First-principles data

Formula & Space group & System & Functional & Remark & Result \\
\hline
tetragonal ZnSr4Ba (101) surface & P4/mmm & 11.6 Å thick film & r²SCAN & - & DOS within ~0.2 eV of EF 1.325 states/eV per atom \\
WMoCr & - & (100) film, about 9 Å thick (on the ordered crystal's own axes), with Fe for the outermost Cr & r²SCAN & - & total magnetic moment per atom 0.16 μB/atom \\
tetragonal ZnAgAsO4 & I-4 & - & r2SCAN+rVV10 & doubtful & hole conductivity effective mass (directional harmonic mean) 2.160 m0 \\
hexagonal IrMn2N (11-20) surface & P-6m2 & 9.2 Å thick film & HSEsol & - & total magnetic moment per atom 1.82 μB/atom \\
tetragonal Ti2YS4I (101) surface & P4/mmm & 12.4 Å thick film & LDA & - & vacuum work function 4.99 eV \\
orthorhombic Pd3La3Cd2Li & Amm2 & - & PBEsol & - & DOS within ~0.4 eV of EF 0.691 states/eV per atom; mixing energy relative to LiLaPd and CdLaPd in the P-62m structure 4.085 meV per atom \\
Ni3Sn-type InTi3 & - & substitutional Cd impurity at the Ti site, 1/18 substitution & HSE06 & - & DOS within ~0.4 eV of EF 0.692 states/eV per atom \\
trigonal GaCaLiF6 (11-20) surface & P312 & 7.6 Å thick film & HSE06 & - & theoretical Eg 7.51 eV \\